Simulation summary

Q: What does r2SCAN+D3(BJ)-ATM give for orthorhombic C2H6S2 (space group P212121, #19) (+1.5% shear, axes [100] and [010])?
A: The directional harmonic mean hole mass ⟨1/mh*⟩⁻¹ is 3.667 m_0.

Task: estimate the PET-MAD-S 1.6 (machine-learned potential) result for triclinic Zn2In2GaGe (space group P1, #1) ((001) plane strained biaxially by +1.6%) (remark: doubtful).
Answer: energy relative to the unstrained structure 2.351 meV atom⁻¹ and average of the two in-plane principal stresses (tension taken as positive) 1.162 GPa

Task: estimate the PBEsol result for cubic MnCo (space group Pm-3m, #221) (uniaxial [001] strain of +4.5%, laterally clamped).
Answer: average nearest-neighbor distance 2.470 Å, distance from cobalt to the closest atom in its first coordination shell 2.470 Å and longest Co–neighbour distance in the first coordination sphere 2.470 Å

Task: estimate the LDA result for cubic MgTaCo2 (space group Fm-3m, #225) (constrained to the MgTaIr2 lattice).
Answer: mean density of states in a window of roughly ±0.2 eV centred on EF 0.704 states/eV per atom, average electron speed at the Fermi level 2.963 10⁵ m/s, spin polarization around the Fermi energy 32.75 % and highest spin magnetic moment among all atomic sites 0.538 Bohr magnetons

Task: estimate the SevenNet-0 (machine-learned potential) result for cubic AuRh7 (space group Fm-3m, #225) (uniaxial [110] strain of -1.2%).
Answer: energy relative to the unstrained structure 1.254 meV atom⁻¹ and longitudinal stress in uniaxial tension (+) or compression (−) -2.346 GPa

Task: estimate the r2SCAN result for orthorhombic In6PSb5 (space group Pmm2, #25).
Answer: formation energy -0.24 eV/atom

Task: estimate the HSE06 result for monoclinic MnAu6Ag2 (space group C2/m, #12) ((100) plane strained biaxially by +1.2%).
Answer: mean density of states in a window of roughly ±0.2 eV centred on EF 0.238 states/eV per atom, spin polarization around the Fermi energy 5.78 % and highest spin magnetic moment among all atomic sites 4.584 Bohr magnetons

Task: estimate the LAK result for NbVReMoB4 (space group Amm2).
Answer: mean density of states in a window of roughly ±0.4 eV centred on EF 0.400 states/eV per atom